First-principles data

Formula	System	Theory	Remark	Result
the reaction chd* → cyclo[CH2CHCHCHCHCH]* + H* on Rh(111) precovered with 1.9 (EtCp) per nm²	1.57 nm² cell, chd: 1,3-cyclohexadiene	rev-vdW-DF2	-	C-H distance in the transition state (breaking bond) 1.33 Å; magnitude of the transition state's imaginary frequency (rigid slab) 314 cm-1; net Bader charge on the adsorbate in the transition state -0.20 e; zero-point correction to the forward barrier -0.12 eV
the reaction (CH3)2NNH2* → CH3N(CH2)NH2* + H* on Mo(110) precovered with 5.3 I per nm²	1.12 nm² cell	rev-vdW-DF2	the barrier may be too high, as the path starts above the reactants' lowest state	C-H distance in the transition state (breaking bond) 1.46 Å; magnitude of the transition state's imaginary frequency (rigid slab) 983 cm-1; net Bader charge on the adsorbate in the transition state -0.31 e; zero-point correction to the forward barrier -0.14 eV
decomposition of CH3CH2CH2C* into CH3CH2CHC* and H* over Ni/Si-terminated NiSi(010) (lattice constants ordered b < a < c)	-	rev-vdW-DF2	-	C-H distance in the transition state (breaking bond) 1.53 Å; magnitude of the transition state's imaginary frequency (rigid slab) 859 cm-1; net Bader charge on the adsorbate in the transition state -1.44 e; zero-point correction to the forward barrier -0.15 eV
reaction Ru(C6H6)(tmm)* + O* → Ru(CH2C(CH)CH2)(C6H6)* + OH* on Ru(0001) precovered with 10.1 O per nm²	1.59 nm² cell, tmm: trimethylenemethane	rev-vdW-DF2	-	C-H distance in the transition state (breaking bond) 1.62 Å; H-O distance in the transition state (forming bond) 1.25 Å; magnitude of the transition state's imaginary frequency (rigid slab) 1267 cm-1; net Bader charge on the adsorbate in the transition state -0.27 e; zero-point correction to the forward barrier -0.15 eV
Ir(100) surface reaction CpH_ads → Cp_ads + H_ads	-	rev-vdW-DF2	-	C-H distance in the transition state (breaking bond) 1.45 Å; magnitude of the transition state's imaginary frequency (rigid slab) 738 cm-1; net Bader charge on the adsorbate in the transition state -0.06 e; zero-point correction to the forward barrier -0.14 eV
reaction Ni(tmeda)Cl2* → Ni(CH3N(CH3)CH2CHN(CH3)CH3)Cl2* + H* on Al/Ni-terminated NiAl(110) precovered with 21.9 Ni per nm²	1.64 nm² cell, tmeda: tetramethylethylenediamine	rev-vdW-DF2	the barrier may be too low, as DFT didn't follow the whole path	C-H distance in the transition state (breaking bond) 1.58 Å; magnitude of the transition state's imaginary frequency (rigid slab) 839 cm-1; net Bader charge on the adsorbate in the transition state -0.28 e; zero-point correction to the forward barrier -0.21 eV